## MgPd7Te2 [I4/mmm]
r2SCAN meta-GGA results
Mg-site Vzz: 0.05 ×10²¹ V/m²
EFG asymmetry parameter η at the Mg site: 0.00
modulus of the magnesium nuclear quadrupole coupling e²Qq/h: 0.252 MHz
highest NQR transition frequency for Mg: 0.076 MHz
Te-site Vzz: -4.90 ×10²¹ V/m²
EFG asymmetry parameter η at the Te site: 0.00

## trigonal InTa2S6 [P-3m1]
r2SCAN meta-GGA results
Ta-site Vzz: 10.2 ×10²¹ V/m²
EFG asymmetry parameter η at the Ta site: 0.88
modulus of the tantalum nuclear quadrupole coupling e²Qq/h: 782 MHz
highest NQR transition frequency for Ta: 154 MHz

## orthorhombic V15Mn [Cmmm]
r2SCAN meta-GGA results
Mn-site Vzz: -0.20 ×10²¹ V/m²
EFG asymmetry parameter η at the Mn site: 0.83
modulus of the manganese nuclear quadrupole coupling e²Qq/h: 1.59 MHz
highest NQR transition frequency for Mn: 0.433 MHz

## triclinic C16H20INO2 [P-1]
r²SCAN+rVV10 results
N-site Vzz: -3.33 ×10²¹ V/m²
EFG asymmetry parameter η at the N site: 0.15
modulus of the nitrogen nuclear quadrupole coupling e²Qq/h: 1.65 MHz
highest NQR transition frequency for N: 1.30 MHz
I-site Vzz: 6.89 ×10²¹ V/m²
EFG asymmetry parameter η at the I site: 0.60

## cubic CaScNi4 [F-43m]
r2SCAN meta-GGA results
Ca-site Vzz: 0.00 ×10²¹ V/m²
Sc-site Vzz: 0.00 ×10²¹ V/m²
Ni-site Vzz: -3.25 ×10²¹ V/m²
EFG asymmetry parameter η at the Ni site: 0.00
modulus of the nickel nuclear quadrupole coupling e²Qq/h: 12.7 MHz
highest NQR transition frequency for Ni: 6.36 MHz

## tetragonal LaPt2InSi [P4/nmm]
r2SCAN meta-GGA results
La-site Vzz: 8.68 ×10²¹ V/m²
EFG asymmetry parameter η at the La site: 0.00
modulus of the lanthanum nuclear quadrupole coupling e²Qq/h: 43.2 MHz
highest NQR transition frequency for La: 9.26 MHz
In-site Vzz: -5.37 ×10²¹ V/m²
EFG asymmetry parameter η at the In site: 0.00

## monoclinic In5AtBr4 [C2/m]
r²SCAN+rVV10 results
At-site Vzz: -42.9 ×10²¹ V/m²
EFG asymmetry parameter η at the At site: 0.65

## tetragonal SrVH2O [I4/mcm]
r2SCAN meta-GGA results
H-site Vzz: 1.09 ×10²¹ V/m²
EFG asymmetry parameter η at the H site: 0.06
modulus of the hydrogen nuclear quadrupole coupling e²Qq/h: 0.075 MHz
highest NQR transition frequency for H: 0.057 MHz

## orthorhombic BaSrAu3 [Cmcm]
r2SCAN meta-GGA results
Ba-site Vzz: 2.10 ×10²¹ V/m²
EFG asymmetry parameter η at the Ba site: 0.01
modulus of the barium nuclear quadrupole coupling e²Qq/h: 12.0 MHz
highest NQR transition frequency for Ba: 5.99 MHz
Sr-site Vzz: 1.03 ×10²¹ V/m²
EFG asymmetry parameter η at the Sr site: 0.22

## orthorhombic VRhPd2 [Pmmn]
r2SCAN meta-GGA results
Pd-site Vzz: -1.16 ×10²¹ V/m²
EFG asymmetry parameter η at the Pd site: 0.50
modulus of the palladium nuclear quadrupole coupling e²Qq/h: 18.5 MHz
highest NQR transition frequency for Pd: 5.32 MHz

## MgZn2Ga5 [Immm]
r2SCAN meta-GGA results
Mg-site Vzz: 0.65 ×10²¹ V/m²
EFG asymmetry parameter η at the Mg site: 0.14
modulus of the magnesium nuclear quadrupole coupling e²Qq/h: 3.12 MHz
highest NQR transition frequency for Mg: 0.933 MHz
Zn-site Vzz: -2.82 ×10²¹ V/m²
EFG asymmetry parameter η at the Zn site: 0.75

## ZrInBi [P4/nmm]
r²SCAN+rVV10 results
Zr-site Vzz: 2.15 ×10²¹ V/m²
EFG asymmetry parameter η at the Zr site: 0.00
modulus of the zirconium nuclear quadrupole coupling e²Qq/h: 9.16 MHz
highest NQR transition frequency for Zr: 2.75 MHz
In-site Vzz: -7.08 ×10²¹ V/m²
EFG asymmetry parameter η at the In site: 0.00